Simulation summary

DFT-r2SCAN run on tetragonal bismuth tetroxide [P4_2/mnm, no. 136] finished: absorption cross section per unit volume of a small sphere in water from 400 to 700 nm = 7.8 μm²/μm³, absorption cross section per unit volume of a small sphere in water from 700 to 1350 nm = 27 μm²/μm³
DFT-r2SCAN run on tetragonal AlAu4Ti3 [I4/mmm, no. 139] finished: absorption cross section per unit volume of a small sphere in water from 400 to 700 nm = 18 μm²/μm³, absorption cross section per unit volume of a small sphere in water from 700 to 1350 nm = 5.4 μm²/μm³